interstitial H near the interface of orthorhombic Hf0.5Zr0.5O2(100) on amorphous SiO2 (6.4 Å into the amorphous SiO2 from interface 1, bonded to 1 O at charge +1, bonded to 1 Si at charge -1) was studied in hybrid DFT (HSE06) (remark: one site in one model; its depth differs with its charge), where its net spin magnetic moment in charge state -1 equals 0.00 μ_B, its closest-neighbor bond length of the H atom, to Si, charge state -1 equals 1.491 angstrom and its Q(H) from IAO analysis, charge state -1 equals -0.23 e.